Computed values

Calculations on the (010) surface of orthorhombic Lu₂Se₃ in No. 71 (8.3 Å film) with PBEsol yield a VBM depth below vacuum of 5.4 eV.